{"compound": "V2AmCaO8", "space_group": "I-4m2", "method": "r2SCAN", "magnetization M [μB per atom]": 0.4}
{"compound": "C17H19Co", "space_group": "P21", "method": "r2SCAN+rVV10", "3d orbital population per Co atom (occupied states)": 7.7, "centroid of the occupied Co 3d PDOS (E_VBM = 0) [eV]": -0.97, "2p orbital population per C atom (occupied states)": 3.1, "centroid of the occupied C 2p PDOS (E_VBM = 0) [eV]": -5.88, "1s orbital population per H atom (occupied states)": 0.7, "centroid of the occupied H 1s PDOS (E_VBM = 0) [eV]": -6.22}
{"compound": "MnAg2KBr6", "space_group": "P1", "method": "r2SCAN+U+rVV10", "nearest-neighbour Mn–Br distance [Å]": 2.64, "nearest-neighbour Ag–Br distance [Å]": 2.67, "nearest-neighbour K–Br distance [Å]": 3.21}
{"compound": "IrBiAc2O8", "space_group": "P-1", "method": "r2SCAN", "max. atomic-sphere spin moment ms [μ_B]": 0.81}